Task: estimate the HSE06 on r²SCAN geometries result for a Ga atom (bonded to 4 O; 3.12 Å from the defect) at interstitial H (charge -1; as a hydroxyl; nearest metals Ga at 2.6 Å, In at 2.6 Å, In at 2.6 Å, Ga at 3.1 Å and In at 3.2 Å) in a-In-Ga-O (cation ratio In:Ga = 1:1) (remark: such values missed their lab check; a learned potential made the glass; it may ionize in a larger cell; metals trap two of the electrons, and in HSE06 such forms are almost never as stable as charge +1; includes a lasting rearrangement of the glass).
Answer: ⁷¹Ga quadrupolar coupling constant C_Q 19.1 MHz

Task: estimate the HSE06 on r²SCAN geometries result for an O atom (bonded to 1 In and 2 Ga; 3.38 Å from the defect) at interstitial H (charge +1; as a hydroxyl; nearest metals Ga at 2.3 Å, Ga at 2.6 Å, In at 2.6 Å, In at 3.0 Å and Ga at 3.0 Å) in non-crystalline In–Ga–Zn oxide with [In]:[Ga]:[Zn] = 2:3:1 (remark: such values missed their lab check; a learned potential made the glass).
Answer: C_Q (e²qQ/h) of ¹⁷O 5.62 MHz